Calculated properties

DD-r²SCAN predicts that the (S(C) + H(i)) complex in cubic diamond (C) (ground-state configuration in each charge state) has a (-1/0) charge transition level above the VBM of 5.48 eV, a shift per unit pressure of the (0/-1) defect level measured from the valence band edge, ET − EV of 6 meV/GPa and a pressure coefficient of EC − ε(0/-1) of -1 meV/GPa.
DFT-r2SCAN predicts that the 11 O atoms (those within 4 Å of the defect) at an O vacancy (charge +2; the missing O was bonded to 4 In; nearest metals In at 2.3 Å, In at 2.5 Å, In at 2.5 Å, In at 3.1 Å and In at 3.6 Å) in amorphous In-Ga-Zn-O (In:Ga:Zn = 10:1:1) (remark: not checked against measurements; a learned potential made the glass; without the cell's charged background, about 0.2 eV higher per unit of positive charge) has a mean O 1s binding energy shift in the initial-state approximation, relative to the same atoms without the defect of 0.28 eV.
rev-vdW-DF2 predicts that COH adsorbed on Rh(100) has a net Bader charge of the adsorbate of -0.30 e, a work-function difference between the surface with and without the adsorbate, one adsorbate per 1.16 nm² of -0.21 eV and a highest harmonic wavenumber of the adsorbate of 3539 1/cm.
harmonic transition-state theory on RPBE//rev-vdW-DF2 gives the reaction RuCp2* → Ru(cyclo[CCHCHCHCH])(Cp)* + H* on Al/Ru-terminated RuAl(110) (remark: an adsorbate's ring lies on the surface, and has nearly left its metal) a log10 kb (s⁻¹ per site, unit coverages) at 300 °C of -0.1.